Calculated properties

formula, symmetry, system, method, remark, result
GeNiPd, "P4/nmm, no. 129", "Mn_Ge, site fraction 1/8", PBEsol, -, a-axis length 3.568 Å; lattice parameter c 6.271 Å; average distance from the impurity site to the 9 nearest atoms 2.529 Å; relative change in volume per atom 0.112 %
GeIrMg, "P-62m, no. 189", -, r2SCAN, -, a-axis length 6.584 Å; lattice parameter c 3.809 Å
BaCo2Ga5, Immm, "(100) surface, 4.0 Å film", r2SCAN, -, electron work function 2.9 eV
AlHfRh, "Pnma, no. 62", "(001) face, film 11.2 angstroms in thickness", vdW-DF3-opt1, doubtful: it includes the strain energy of another functional's geometry, surface energy 2.1 J/m²